We ran rev-vdW-DF2 on the sublimation Ti2(OiPr)4Cl4(s) → Ti2(OiPr)4Cl4(g) (P21/c phase, molecular solid, 2 formula units in each primitive cell) (remark: this method missed its lab check on differences between like compounds) and found that its ZPE(gas) − ZPE(crystal) is -3.1 kJ/mol.
When the sublimation 1/2 Al2(C4H10NO)2(Me)4(s) → AlC6H16NO(g) (C4H10NO has SMILES CNCCC[O-]) (P21/c phase, molecular solid, 2 formula units in each primitive cell) is calculated with rev-vdW-DF2 (remark: this method missed its lab check on differences between like compounds), the ZPE(gas) − ZPE(crystal) is -6.4 kJ/mol.
We ran rev-vdW-DF2 on the solid phase of Mn(CO)5I (molecular crystal, space group Cmcm, 2 formula units per primitive cell) (remark: this method missed its lab check on differences between like compounds) and found that its ZPE(gas) − ZPE(crystal) is -2.7 kJ/mol.
When the solid phase of BF3 (P-1 phase, molecular solid, 8 formula units in each primitive cell) is calculated with rev-vdW-DF2 (remark: this method missed its lab check on differences between like compounds), the ZPE(gas) − ZPE(crystal) is -2.1 kJ/mol.